Calculated properties

| compound | functional | result |
|---|---|---|
| junction between InAs and InP0.5625As0.4375 (substrate: GaSb(001)) | HSE06+SOC | conduction band offset (InP0.5625As0.4375 relative to InAs) 0.259 eV; valence band offset (InAs relative to InP0.5625As0.4375) 0.124 eV; computed Eg(InAs) 0.263 eV; computed Eg(InAs0.4375P0.5625) 0.645 eV |
| junction between GaSb and Ga0.625Al0.375Sb (substrate: GaSb(001)) | HSE06+SOC | conduction band offset (Ga0.625Al0.375Sb relative to GaSb) 0.303 eV; valence band offset (GaSb relative to Ga0.625Al0.375Sb) 0.166 eV; computed Eg(GaSb) 0.589 eV; computed Eg(Al0.375Ga0.625Sb) 1.058 eV |
| junction between Ga0.0625Al0.9375As and In0.1875Ga0.8125P0.8125Sb0.1875 (substrate: GaAs(001)) | HSE06+SOC | conduction band offset (In0.1875Ga0.8125P0.8125Sb0.1875 relative to Ga0.0625Al0.9375As) 0.157 eV; valence band offset (Ga0.0625Al0.9375As relative to In0.1875Ga0.8125P0.8125Sb0.1875) -0.440 eV; computed Eg(Al0.9375Ga0.0625As) 1.968 eV; computed Eg(In0.1875Ga0.8125P0.8125Sb0.1875) 1.684 eV |
| junction between Mg0.3125Hg0.6875Te and CdTe (substrate: Mg0.3125Hg0.6875Te(001)) | HSE06+SOC | conduction band offset (CdTe relative to Mg0.3125Hg0.6875Te) 0.580 eV; valence band offset (Mg0.3125Hg0.6875Te relative to CdTe) 0.153 eV; computed Eg(Hg0.6875Mg0.3125Te) 0.538 eV; computed Eg(CdTe) 1.270 eV |
| junction between In0.4375Al0.5625As0.75Sb0.25 and InP (substrate: InP(001)) | HSE06+SOC | conduction band offset (InP relative to In0.4375Al0.5625As0.75Sb0.25) -0.381 eV; valence band offset (In0.4375Al0.5625As0.75Sb0.25 relative to InP) 0.518 eV; computed Eg(In0.4375Al0.5625As0.75Sb0.25) 1.247 eV; computed Eg(InP) 1.384 eV |
| junction between GaSb0.625P0.375 and In0.8125Al0.1875As0.3125P0.6875 (substrate: InP(001)) | HSE06+SOC | conduction band offset (In0.8125Al0.1875As0.3125P0.6875 relative to GaSb0.625P0.375) -0.322 eV; valence band offset (GaSb0.625P0.375 relative to In0.8125Al0.1875As0.3125P0.6875) 0.756 eV; computed Eg(GaP0.375Sb0.625) 0.979 eV; computed Eg(In0.8125Al0.1875As0.3125P0.6875) 1.413 eV |
| junction between Si0.4375Ge0.5Sn0.0625 and Si (substrate: Si0.75Ge0.25(001)) | HSE06+SOC | conduction band offset (Si relative to Si0.4375Ge0.5Sn0.0625) -0.315 eV; valence band offset (Si0.4375Ge0.5Sn0.0625 relative to Si) 0.613 eV; computed Eg(Si0.4375Ge0.5Sn0.0625) 0.663 eV; computed Eg(Si) 0.961 eV |
| Si/Si0.78125Ge0.21875 on Si0.71875Ge0.28125(001) | HSE06+SOC | conduction band offset (Si0.78125Ge0.21875 relative to Si) 0.180 eV; valence band offset (Si relative to Si0.78125Ge0.21875) -0.114 eV; computed Eg(Si) 0.940 eV; computed Eg(Si0.78125Ge0.21875) 1.005 eV |